First-principles data

Ga6In2Se7S in Cm, sheet, 2-layer by HSE06+D3 -> cleavage energy Ecl 0.2 J m⁻²
TiHf2S4Se2 in C2/m, sheet, 2-layer by r2SCAN+D3(BJ) -> cleavage energy Ecl 0.4 J m⁻²
SnCl2 in C2/m, sheet, 1 layer by r2SCAN+rVV10 -> cleavage energy Ecl 0.3 J m⁻²
Hf2Pt3S7Se3 in Cm, sheet, 2 layers by PET-OMat-S+D3(BJ) (machine-learned potential) -> cleavage energy Ecl 0.4 J m⁻²
AcFBrI in R3m, sheet, 3-layer by rVV10 -> cleavage energy Ecl 0.3 J m⁻²
C2N2H5Cl in Cmc21, sheet, thickness 1 layer by r2SCAN+D3(BJ) -> cleavage energy Ecl 0.2 J m⁻²
AsP5 in Cm, sheet, 2-layer by PET-MAD-S 1.6+D3(BJ) (machine-learned potential) -> cleavage energy Ecl 0.4 J m⁻²
β-TeI, sheet, thickness 1 layer by PET-MAD-S 1.6+D3(BJ) (machine-learned potential) -> cleavage energy Ecl 0.2 J m⁻²
RhFeSe2 in P-4m2, sheet, 2-layer by r2SCAN+D3(BJ) -> cleavage energy Ecl 0.5 J m⁻²
ScIBr in P21/m, sheet, 1 layer by r2SCAN+D3(BJ) -> cleavage energy Ecl 0.2 J m⁻²
ZrF4 in Ccce, sheet, thickness 1 layer by r2SCAN+D3(BJ)-ATM -> cleavage energy Ecl 0.2 J m⁻²
WFeO4Cl in P4/nmm, sheet, 2-layer by rVV10 (remark: not the ground state) -> cleavage energy Ecl 0.5 J m⁻²
Mo3S2SeTe3 in Cm, sheet, 2-layer by rVV10 -> cleavage energy Ecl 0.5 J m⁻²
ZrSe2 in P-6m2, sheet, 1 layer by HSE06+D3 -> cleavage energy Ecl 0.5 J m⁻²
Cu2TeCl6 in R-3, sheet, thickness 1 layer by rev-vdW-DF2 -> cleavage energy Ecl 0.2 J m⁻²
Sn5S6Se4 in C2/m, sheet, thickness 1 layer by r2SCAN+D3(BJ) -> cleavage energy Ecl 0.3 J m⁻²